W(110) surface covered by half a monolayer of oxygen on triply coordinated sites in a (2×1) pattern, reaction [C6H6N]* + HfCl4 → Cl* + [C6H6N]HfCl3 at a full inhibitor layer of aniline (bound by aniline → C6H6N* + ½ H2; 3.5 per nm²), 1.70 nm² supercell / r2SCAN+rVV10 (remark: not checked against measurements) / ΔEr for non-interacting reactants going to non-interacting products: 0.72 eV
clean TiN(100), reaction CHO2* + H2 → HCOOH + H* at a full inhibitor layer of HCOOH (bound by HCOOH → CHO2* + ½ H2; 5.6 per nm²), 1.78 nm² supercell / optB88-vdW//r2SCAN+rVV10 (remark: r2SCAN+rVV10 missed its lab check on layers' densities and losses) / reaction energy with the products still adsorbed, referenced to the separated reactants: 1.67 eV / ΔEr for non-interacting reactants going to non-interacting products: 2.84 eV / energy required to desorb the gaseous product: 1.17 eV
a-HfO2 with a surface OH coverage of 6.7 per nm², reaction [C4H9S]* + HfCp(OMe)3 → OMe* + [C4H9S]Hf(C5H5)(OMe)2 (HfCp(OMe)3 = (cyclopentadienyl)trimethoxohafnium) at a full inhibitor layer of butanethiol (bound by BuSH + OH* → C4H9S* + H2O; 3.3 per nm²), 1.19 nm² supercell / rev-vdW-DF2//r2SCAN+rVV10 (remark: not checked against measurements; one patch of a glass that a learned potential made) / ΔEr for non-interacting reactants going to non-interacting products: 0.09 eV
amorphous SiO2 with 4.1 OH per nm², carrying the product of O-H* + Ru(EtCp)(NC4H4) → O-Ru(EtCp)* + pyrrole, reaction Ru(EtCp)* + H2 → RuH* + EtCpH, 1.45 nm² cell / r2SCAN+rVV10 (remark: not checked against measurements; one patch of a glass that a learned potential made; the precursor's own reaction is doubtful; the reference surface relaxed to a lower form; the slab has a lower form) / ΔEr for non-interacting reactants going to non-interacting products: 4.02 eV / ΔEr for non-interacting reactants going to non-interacting products, with the surface annealed: 2.73 eV
clean ruthenium (0001) surface, reaction C2H5S* → C2H5* + S* at a full inhibitor layer of diethyl sulfide (bound by Et2S → C2H5S* + C2H5*; 2.5 per nm²), 1.57 nm² supercell / RPBE//r2SCAN+rVV10 (remark: r2SCAN+rVV10 missed its lab check on layers' densities and losses; the products may lie far above their lowest places) / energy of reaction to the adsorbed products: 0.27 eV